Within DFT (PBEsol), the (10-10) surface of wurtzite ZnSe (P63mc) (3.4 Å film) is found to have an electron affinity of 3.43 eV. In experiments on ZnSe (F-43m), the electron affinity is 4.09 eV (300 K).
Within PBE0@PBE, the Ge₂N₂O (010) surface (Cmc2₁, #36) (11.6 Å thick film) is found to have an electron affinity of 4.08 eV.
the Sr₂HfRuO₆ (100) surface (I4/m, #87) (8.5 Å thick film) was studied in DFT (PBE), where its electron affinity equals 4.17 eV.
the CdZnO₂ (010) surface (Pmc2₁, #26) (18.2 Å thick film) was studied in DFT (PBE), where its electron affinity equals 5.15 eV.
Within PBE+D3(BJ), a sheet of 3R-MoS₂ (1 ML) is found to have an electron affinity of 4.10 eV. As measured, MoS2 (P63/mmc) has an electron affinity of 4 eV.
Within DFT (r2SCAN), the (10-10) surface of 4H-SiC (P63mc) (10.7 Å film, hydrogen-capped) is found to have an electron affinity of 2.22 eV.
Within DFT (PBE), the Ga₄P₂AsSb (11-20) surface (R3m, #160) (10.2 Å thick film) is found to have an electron affinity of 4.14 eV.
Within DFT (r2SCAN), the Al₃P₂As (010) surface (Imm2, #44) (11.8 Å thick film) is found to have an electron affinity of 4.32 eV.
Within DFT (LDA), the NaHS (110) surface (P2₁/m, #11) (8.7 Å thick film) is found to have an electron affinity of 2.00 eV.
the Ga₂AlBAs₄ (11-20) surface (P3m1, #156) (3.8 Å thick film) was studied in DFT (PBEsol), where its electron affinity equals 3.97 eV.
The (100) surface of Al5P3As2 (Imm2) (7.9 Å film) was studied in vdW-DF-cx, where its electron affinity equals 4.35 eV.
Within DFT (LDA), a sheet of WSSe (R3m) (2 layers) (remark: doubtful) is found to have an electron affinity of 4.49 eV.
A sheet of PbSn₃O₄ (P4mm, #99) (1 ML) was studied in DFT (LDA) (remark: doubtful), where its electron affinity equals 1.97 eV.
A sheet of HfZrS4 (C2/m) (2 layers) was studied in hybrid DFT (HSE06), where its electron affinity equals 5.06 eV.
Within DFT (PBEsol), the (001) surface of SnTe2 (Pa-3) (7.5 Å film) is found to have an electron affinity of 3.79 eV.
The (010) surface of Sc3InAlN5 (Imm2) (9.0 Å film) was studied in DFT (PBE), where its electron affinity equals 2.81 eV.
The (10-10) surface of LiGaS2 (P-3m1) (9.2 Å film) was studied in HSE06@PBE, where its electron affinity equals 4.39 eV.
Within DFT (PBE), a sheet of NaLiNb₂Br₁₂ (Pc, #7) (2 monolayers) (remark: doubtful) is found to have an electron affinity of 5.21 eV.
Within hybrid DFT (HSE06), the In₄GaAs₅ (010) surface (Imm2, #44) (10.8 Å thick film) is found to have an electron affinity of 4.07 eV.
Within DFT (LDA), the LaAlO₃ (100) surface (I4/mcm, #140) (8.1 Å thick film) is found to have an electron affinity of 2.89 eV.
Within HSE06@PBE, the (100) surface of Cd2SSe (Pmn21) (8.3 Å film) is found to have an electron affinity of 3.89 eV.
Within DFT (LDA), a (0001)-oriented surface of low quartz (SiO₂) (5.5 Å thick film) is found to have an electron affinity of 5.19 eV. Measurements on SiO2 (phase not stated) find an electron affinity of 0.9 eV.
A sheet of SnSSe (C2/m) (1 layer) was studied in r2SCAN+D3(BJ), where its electron affinity equals 5.17 eV.
The (10-10) surface of wurtzite AlAs (P63mc) (6.9 Å film) was studied in DFT (PBEsol), where its electron affinity equals 3.91 eV. As measured, AlAs (F-43m) has an electron affinity of 3.5 eV (300 K).